crystal; symmetry; case; theory; result
GaBiTeO₆; P312; p-type transport; HSE06 + spin-orbit coupling; maximum S²σ/τ at 600 K for abs(S) ≥ 100 μV/K 21 ×10¹⁰ W/(m K² s)
CdMgGe₂P₄; I4̄; p-type transport; r2SCAN + spin-orbit coupling; "(PF/τ)_max (300 K) 15 ×10¹⁰ W/(m K² s); (PF/τ)_max (600 K) 45 ×10¹⁰ W/(m K² s); (PF/τ)_max (900 K) 69 ×10¹⁰ W/(m K² s)"